1. tetragonal Ca5Cd3 (P4/mmm): r2SCAN formation energy -0.29 eV/atom
2. tetragonal LaTaAsO (P4/nmm): r2SCAN formation energy -2.06 eV/atom
3. monoclinic MnScN2 (C2/m): r2SCAN formation energy -1.30 eV/atom
4. Ce5Fe2B6 (R-3m): r2SCAN formation energy -0.39 eV/atom
5. orthorhombic Ca3PtAu2 (Cmmm): r2SCAN formation energy -0.87 eV/atom
6. hexagonal Hf6PdSn2 (P-62m): r2SCAN formation energy -0.43 eV/atom
7. Cs6Au3BrCl2 (C2/m): r2SCAN+rVV10 formation energy -1.21 eV/atom
8. orthorhombic CaLaPt2Zn4 (Amm2): r2SCAN formation energy -0.71 eV/atom
9. cubic LaIrSi (P213): r2SCAN formation energy -1.10 eV/atom
10. trigonal CsKUF6 (P312): r2SCAN+U formation energy -3.56 eV/atom
11. orthorhombic La2SnSb (Cmcm): r2SCAN+rVV10 formation energy -1.22 eV/atom
12. orthorhombic FeCmO3 (Pnma): r2SCAN+U formation energy -2.72 eV/atom